adsorbed PF₃ on Co/Si-terminated CoSi₂(110); RPBE//rev-vdW-DF2 (remark: the same calculation in rev-vdW-DF2 missed its lab check on binding energies); harmonic Gibbs free energy of adsorption at 10 Pa and 200 °C: 0.34 eV; harmonic Gibbs free energy of adsorption at 10 Pa and 300 °C: 0.59 eV; harmonic Gibbs free energy of adsorption at 10 Pa and 400 °C: 0.84 eV